[r2SCAN ΔSCF on r2SCAN+rVV10 geometries] bare RuAl(110) surface, C atom (bonded to 3 H and C; 4.0 Å above the adsorbate-free surface's top heavy atom) of intact adsorbed Si(OEt)4, coverage = 1.00/nm2 (remark: not checked against measurements; at best metastable, as a reacted form is lower; the hole is probably overscreened in this small cell; a charge-transfer final state, so the main line may lie higher): core-level C 1s binding-energy shift (relative to C bonded to 3 H and C in gaseous Si(OEt)4, after adding the adsorbate-free surface's work function) = -0.64 eV, final-state (screening) part of the C 1s shift (relative to C bonded to 3 H and C in gaseous Si(OEt)4, after adding the adsorbate-free surface's work function) = -1.60 eV
[harmonic transition-state theory on RPBE//rev-vdW-DF2] the reaction TiCpCl3* + AlH3* → TiCpCl2* + AlH3Cl* on Al-terminated γ-TiAl(110) (remark: may include the slab's own magnetism; the path may rise further; only an estimate, as no saddle converged; further bonds break past the saddle): base-10 logarithm of the per-site forward rate constant in s⁻¹ at 200 °C and unit coverages = 8.1, base-10 logarithm of the per-site forward rate constant in s⁻¹ at 300 °C and unit coverages = 8.8, base-10 logarithm of the per-site forward rate constant in s⁻¹ at 400 °C and unit coverages = 9.3
[LAK on r2SCAN geometries] amorphous In-Ga-Zn oxide (In:Ga:Zn = 1:4:1), Ga atom (bonded to 4 O; 3.69 Å from the defect) at an O vacancy (charge +2; the missing O was bonded to 3 Ga; nearest metals Ga at 1.8 Å, Ga at 2.1 Å, Ga at 2.3 Å, In at 2.8 Å and Ga at 3.3 Å) (remark: such values missed their lab check; a learned potential made the glass; includes a lasting rearrangement of the glass; the sign means little, as η is near 1): C_Q(⁷¹Ga) = 11.2 MHz
[ωB97X-D3(BJ)] gaseous ZrCl3(OSiH3), name: trichloro(siloxo)zirconium: zero point energy (ZPE) = 0.912 eV
[r2SCAN+rVV10] bare Mo(110), reaction PhPO3H2 → C6H6O3P* + H* (by O-H scission; PhPO3H2 = phenylphosphonic acid), 1.12 nm² cell: O–H separation at the saddle point for the bond that breaks = 1.18 Å, minimum possible magnitude of the transition state's imaginary frequency = 1062 cm^-1, zero-point energy correction to the transition-state energy relative to the separated reactants = -0.28 eV
[detailed balance with unit sticking on optB88-vdW//rev-vdW-DF2] BCl3 adsorbed on Rh(211) (remark: the same calculation in rev-vdW-DF2 missed its lab check on binding energies): log₁₀ of the desorption rate coefficient in s⁻¹ at 200 °C = -1.6, log₁₀ of the desorption rate coefficient in s⁻¹ at 300 °C = 1.4, log₁₀ of the desorption rate coefficient in s⁻¹ at 400 °C = 3.6
[RPBE//rev-vdW-DF2] Pt(cyclo[C(CH2)CHCHCHCH]) adsorbed on Si-terminated PtSi(011) (axes b < a < c) (remark: the same calculation in rev-vdW-DF2 missed its lab check): formation energy referenced to solid Pt and gas-phase CH4 and H2 = 6.71 eV
[transition-state theory on rev-vdW-DF2//r2SCAN+rVV10] dehydrated amorphous SiO2 with 1.4 free OH groups per nm² and strained, exposed Si atoms, reaction [C6H5N]H* + MoCl5 → [C6H5N]MoCl4* + HCl at a full inhibitor layer of aniline (bound by aniline → C6H6N* + H*; 1.4 per nm²), cell footprint 1.45 nm², gas pressure set to 10 Pa (remark: not checked against measurements; one patch of a glass that a learned potential made; the slab has a lower form; with estimated vibrations): Arrhenius activation energy referenced to the adsorbed state at 400 °C = 1.65 eV, lg(k/s⁻¹) for the reaction starting from the adsorbed state, 400 °C = 1.3, lg(k_rev/s⁻¹), T = 400 °C = 4.9, Arrhenius activation energy for product desorption into the gas phase at 400 °C = 0.40 eV, lg(k_des/s⁻¹) for gaseous product desorption, T = 400 °C = 12.1, base-10 logarithm of the reactive sticking coefficient, 400 °C = -9.9
[r2SCAN+rVV10//rev-vdW-DF2] adsorbed SiHOC(CH3)(CHC(CH3)(O)) on Ni(111) (remark: the same calculation in rev-vdW-DF2 missed its lab check): formation energy (gas-phase reference states: CH4, H2O, SiH4, H2) = 2.96 eV
[rev-vdW-DF2] CHCHC* dissociation into CHC* and CH* on Ir(211) (remark: this method missed its lab check): activation energy from the adsorbed reactant = 1.40 eV
[ωB97M-V//r2SCAN+rVV10] SiH4(ads) on surface-fluorinated monoclinic-phase HfO2(-111) with 18.3 F per 100 Å², not dissociated, surface concentration 0.76E14 cm-2 (remark: not checked against measurements; the surface is metastable, as it has a lower form): ΔE_ads (negative means binding) = -0.34 eV
[r2SCAN meta-GGA] amorphous InGaO_x (In/Ga = 2/1), In atom (bonded to 6 O at 2.10 to 2.47 Å), non-defective cell, melt-quench realization 1 (remark: such values missed their lab check, which had only other elements; a learned potential made the glass): ¹¹⁵In quadrupolar coupling constant C_Q = 205 MHz, electric-field-gradient (EFG) asymmetry η = 0.73
[r2SCAN meta-GGA] amorphous indium gallium zinc oxide with an atomic ratio of In:Ga:Zn = 2:2:1, O atom (bonded to 2 In, 1 Ga and 1 Zn at 1.94 to 2.34 Å), non-defective cell, melt-quench realization 1 (remark: such values missed their lab check; a learned potential made the glass; the sign means little, as η is near 1): C_Q(¹⁷O) = -3.54 MHz, electric-field-gradient (EFG) asymmetry η = 1
[ωB97X-D3(BJ)] gaseous SiF(NMe2)3⁺, doublet, cation of: tris(dimethylamino)fluorosilane: Hirshfeld atomic charge of Si = 0.55 e, Hirshfeld atomic charge of F = -0.17 e, min. Hirshfeld charge, single NMe2 ligand = 0.06 e, maximum dimethylamido ligand charge (Hirshfeld) = 0.27 e, unpaired spin population on silicon from Hirshfeld analysis = 0.01, unpaired spin population on fluorine from Hirshfeld analysis = 0.00
[HSE06 on r2SCAN+rVV10 geometries] slab model of the monoclinic ZrO2 (100) surface (P21/c, free-standing, 6 cation layers), 1 O replaced by 2 F apiece on each surface per 28 Å² cell (remark: not checked against measurements): surface energy σ (mean of both faces, relative to the crystal and free HF and H2O at 0 K) = 0.30 J m-2, E − E_ref (ref.: bulk monoclinic P21/c with isolated HF and H2O at 0 K) = 86.2 meV per cation, ΔE per O → 2 F exchange vs. the bare slab (HF in, H2O out, negative if favorable) = -2.290 eV, absolute difference in E_vac between the top and bottom surfaces = 0.01 eV, ionisation potential shift relative to the clean slab (measured from the bulk valence band maximum, averaged over the two faces) = 1.25 eV
[r2SCAN+rVV10] bare Ru(0001) surface, reaction Ru(tmm)(CO)3 → Ru(tmm)(CO)2* + CO* (Ru(tmm)(CO)3 = tricarbonyl(trimethylenemethane)ruthenium) at a full inhibitor layer of HCOOH (bound by HCOOH → CHO2* + ½ H2; 7.6 per nm²), slab cell with a surface area of 1.57 nm² (remark: the inhibitors move aside, over an unknown barrier): shorter forming-or-breaking Ru-C distance at the TS = 3.11 Å, transition-state Ru-C distance of the reacting pairs, longer of the two = 3.67 Å